At the r2SCAN level, Nb5S4 in I4/m shows an electron-phonon resistivity at 300 K of 102.3 μΩ cm. At the r2SCAN level, Pt4La3 in R-3 shows an electron-phonon resistivity at 300 K of 81.0 μΩ cm. According to r2SCAN, Ga3Pd4Na2 in Cmce has an electron-phonon resistivity at 300 K of 26.9 μΩ cm. According to r2SCAN, PtBiSe in P213 has an electron-phonon resistivity at 300 K of 46.4 μΩ cm. At the r2SCAN level, Cu4Ho3Ge4 in Immm shows an electron-phonon resistivity at 300 K of 20.6 μΩ cm. At the PBEsol level, Sc4S3 in Cmmm shows an electron-phonon resistivity at 300 K of 39.5 μΩ cm. According to r2SCAN, RhTiSi in Pnma has an electron-phonon resistivity at 300 K of 115.1 μΩ cm. At the r2SCAN level, Al5NiFe in Amm2 shows an electron-phonon resistivity at 300 K of 49.9 μΩ cm.